Compound; Space group; Functional; ΔHf [eV/atom]
GaTe3Y; Cmc21, no. 36; PET-MAD-S 1.6+D3(BJ) (machine-learned potential); -1.02
Nb3Te4; P63/m, no. 176; r²SCAN; -0.56
ScPS2Se2; C2; r2SCAN+D3(BJ); -0.94
alpha′-Ag3In; Pm-3m; OFR2; -0.04